Calculated properties

At the r2SCAN level, the (10-11) surface plane of lanthanum fluoride selenide (space group P6$_{3}$/mmc) shows a surface energy of 0.7 J/m^2. At the r2SCAN level, Nb$_{3}$InO$_{9}$ (space group P2$_{1}$) shows a max. k_t² of 19.5 %, a highest longitudinal piezoelectric stress constant of 4.41 C/m2, a maximum e$_{31}$,f of 1.34 C/m2, a highest longitudinal piezoelectric g constant of 67.6 mV m/N, a maximum piezoelectric energy-harvesting FOM (e$_{31}$,f)²/(ε_0ε_r) of 4.9 GPa and a d$_{h}$ of 24.03 pC/N.